First-principles data

Task: estimate the RPBE//r²SCAN+rVV10 result for the etch step *HfF4 + HF(g) → *HfF4-F + H (on 1 O) (HF splitting its H-F bond) on HfO2(-111) (monoclinic, fluorinated surface, 18.3 F/nm²) (Hf site with initial d(Hf–O) = 1.96, 1.98, 2.22 Å and d(Hf–F) = 2.01, 2.05, 2.14, 2.34 Å, 1.31 nm² supercell) (remark: not checked against measurements; an adsorbed atom ends beneath the surface; other bonds change too; the surface is metastable, as it has a lower form).
Answer: energy of the lowest-lying product found for the same dissociation relative to the separated reactants (connectivity may differ from that written) -0.26 eV

Q: What does rev-vdW-DF2//r²SCAN+rVV10 give for the etch step *AsH + HF(g) → F (on 1 Ga) + *AsH-H (HF splitting its H-F bond; once the site has reacted with 1 HF) on clean GaAs(110) surface (in-plane cell area of 1.35 nm²) (remark: not checked against measurements; other bonds change too)?
A: The energy change for the same dissociation from isolated reactants to the lowest-energy product found, in any bonding arrangement is -0.17 eV.